DFT results

PBEsol gives Na3Hg2 in P42/mnm (r2SCAN structure) a product ρλ of resistivity and mean free path (constant mean free path, along a) of 35.2 ×10⁻¹⁶ Ω m², a product ρλ of resistivity and mean free path (constant mean free path, along c) of 17.2 ×10⁻¹⁶ Ω m² and a product ρλ of resistivity and mean free path (constant mean free path, from the conductivity's mean over directions) of 26.1 ×10⁻¹⁶ Ω m².
ωB97M-V//ωB97X-D3(BJ) gives gaseous CoBr2 (name: cobalt dibromide) a Co 3d share of the orbital emptied by vertical ionization of 77 %, a Co 4s share of the orbital emptied by vertical ionization of 17 %, a Br 4p share of the orbital emptied by vertical ionization of 6 % and a root-mean-square radius of the orbital emptied by vertical ionization of 1.0 Å.
r²SCAN+rVV10 predicts that P42/nmc tetragonal Hf₀.₅Zr₀.₅O₂, Ni on 6.25% of cation sites, compensating O vacancies on 3.12% of O sites (zero pressure, one Hf₁₅Zr₁₅Ni₂O₆₂ SQS) (remark: not checked against measurements; the tetragonal cell is distorted, and is tetragonal only on average) has a mean optical permittivity of 4.90.
PBEsol gives gamma-TiCu in P4/nmm (remark: not checked against measurements) an electron-phonon coupling constant λ of 0.291, a transport electron-phonon coupling constant λ_tr (along a) of 0.297, a transport electron-phonon coupling constant λ_tr (along c) of 0.291 and a logarithmic average phonon energy ω_log of 19.8 meV.
LDA gives polar orthorhombic (Pca21) HfO2 with La on 6.25% of the cation sites and compensating vacancies on 1.56% of the O sites, with the dopants filling adjacent cation planes in turn, normal to the polar phase's c axis (stress-free, Hf30La2O63 cell) (remark: not checked against measurements) a lattice constant a of 5.202 Å, a lattice constant b of 5.012 Å and a lattice constant c of 5.028 Å.
r²SCAN + Landauer transport gives C interstitial at the Σ27 boundary joining (1 4̄ 1) and (1̄1 4̄ 5) planes of two bcc W grains, asymmetric, misorientation 35.4° (site ranked 2 of 77 by stability with a machine-learned interatomic potential (1 = most stable), 0.78 solute atoms/nm²) (remark: this method missed its lab check on pure metals' clean boundaries) a specific resistance added to the clean boundary's of 0.139 fΩ m², a specific resistance of 1.59 fΩ m², a mean electron reflection probability (incident from the (1 -4 1) grain) of 58.2 %, a mean electron reflection probability (incident from the (-11 -4 5) grain) of 57.2 % and a Landauer conductance per area of 0.3625 ×10¹⁵ S/m².
transition-state theory on rev-vdW-DF2//r²SCAN+rVV10 gives tetrakis(tert-butoxo)hafnium adsorbed on a full inhibitor layer of 3-hexyne (bound by hexyne → C6H9* + ½ H2; 2.7 per nm²), less one molecule per cell, on pristine Cu(111) (1.48 nm² supercell) (remark: not checked against measurements; with estimated vibrations) a log10 of the rate constant of molecular desorption in s⁻¹ (150 °C) of 11.8.
r²SCAN gives interstitial H (charge +1) in amorphous In-Ga-Zn oxide (In:Ga:Zn = 2:3:1) (remark: not checked against measurements; a learned potential made the glass; without the cell's charged background, about 0.2 eV higher per unit of positive charge; with the core hole its sign may differ; some sites include a lasting rearrangement of the glass) an initial-state O 1s binding-energy shift (averaged over the O other than a hydroxyl's within 4 Å of the defect, relative to the same atoms without it, mean over 8 sites) of 0.14 eV, an initial-state O 1s binding-energy shift (averaged over the O other than a hydroxyl's within 4 Å of the defect, relative to the same atoms without it, lowest of 8 sites) of 0.00 eV and an initial-state O 1s binding-energy shift (averaged over the O other than a hydroxyl's within 4 Å of the defect, relative to the same atoms without it, highest of 8 sites) of 0.25 eV.
transition-state theory with Eckart tunneling on PW6B95-D3(BJ)//ωB97X-D3(BJ) gives the homogeneous gas reaction in which Ru(CO)₄ oxidatively adds H₂O to afford RuH(OH)(CO)₄ (remark: the same calculation in ωB97M-V missed its lab check on rates; may be far slower at low pressure) a log10 of the rate constant in cm³ molecule⁻¹ s⁻¹ (100 °C, high-pressure limit) of -26.2, a log10 of the rate constant in cm³ molecule⁻¹ s⁻¹ (200 °C, high-pressure limit) of -23.5, a log10 of the rate constant in cm³ molecule⁻¹ s⁻¹ (300 °C, high-pressure limit) of -21.7 and a log10 of the rate constant in cm³ molecule⁻¹ s⁻¹ (400 °C, high-pressure limit) of -20.4.
RPBE on PBEsol geometries predicts that substitutional Si on the Mo site at an edge dislocation with a ⟨100⟩ Burgers vector in molybdenum (Mo) in Im3̄m, No. 229 (dislocation with b = ⟨100⟩ lying along ⟨011⟩ in the (011) slip plane, defect–image distance 8.9 Å along the line) (remark: the same calculation in r2SCAN missed its lab check in other metals) has a binding energy to the dislocation (positive if they attract) of 1.74 eV.
ωB97M-V//ωB97X-D3(BJ) gives the gas-phase reaction WF6 + SiH3OH → W(OSiH3)F5 + HF (second reactant: a molecular model of a lone silanol, in its smallest model; surface modeled: silica) (remark: not checked against measurements) an activation enthalpy at 298 K (from separated reactants, singlet path) of 54.9 kJ/mol.
HSE06 + one-dimensional multiphonon theory gives the point defect Tcᵢ in diamond cubic elemental silicon in Fd3̄m, No. 227 (net magnetization 1 μB (q = 0), 2 μB (q = -1)) (remark: other routes probably dominate; such values missed their lab check badly, and real capture can be far faster) a direct multiphonon capture cross-section at 300 K (electron capture at charge 0) of 9e-18 cm², a direct multiphonon capture cross-section at 150 K (electron capture at charge 0) of 3.9e-18 cm², a direct multiphonon capture cross-section at 450 K (electron capture at charge 0) of 1.9e-17 cm², a direct multiphonon capture coefficient at 300 K (electron capture at charge 0) of 1.9e-10 cm³/s and an activation energy of the capture cross-section near 300 K (electron capture at charge 0) of 0.04 eV.
r²SCAN-D4//ωB97X-D3(BJ) predicts that the gas-phase dissociative ionization e⁻ + GeHEt2 → GeHEt + C2H5⁺ + 2 e⁻ (remark: not checked against measurements) has a thermochemical threshold energy at 0 K of 10.24 eV.
r²SCAN-D4//ωB97X-D3(BJ) predicts that the product complex of the gas-phase ligand exchange In(CH3)3 + AlCl3 → In(CH3)2Cl + Al(CH3)Cl2 (singlet) (remark: not checked against measurements) has an enthalpy at 298 K relative to the separated reactants of -170.8 kJ/mol.
harmonic transition-state theory on optB88-vdW//rev-vdW-DF2 gives the reaction Ir(MeCp)(chd)* → Ir(cyclo[CH2CHCHCHCHCH])(MeCp)* + H* on Ir(111) precovered with 1.2 (MeCp) per nm² (1.61 nm² cell, chd: 1,3-cyclohexadiene) (remark: the same calculation in rev-vdW-DF2 missed its lab check on clean surfaces' barriers; any barrier to entering the layer is left out; may be too fast, as any rise to the separated fragments isn't counted) a log10 of the reaction probability per collision from the gas (300 °C, if the layer doesn't block it) of -0.5.
binary-encounter-Bethe (BEB) theory on Hartree-Fock orbitals with an ωB97M-V threshold gives gaseous TiCpH2 (name: (cyclopentadienyl)dihydridotitanium) (remark: not checked against measurements; Hartree-Fock's electronic state may differ from DFT's) an electron-impact ionization rate coefficient (Maxwellian electrons, kT = 2 eV) of 1.2e-15 m³/s, an electron-impact ionization rate coefficient (Maxwellian electrons, kT = 3 eV) of 6.5e-15 m³/s, an electron-impact ionization rate coefficient (Maxwellian electrons, kT = 5 eV) of 3.1e-14 m³/s and an electron-impact ionization rate coefficient (Maxwellian electrons, kT = 10 eV) of 1.3e-13 m³/s.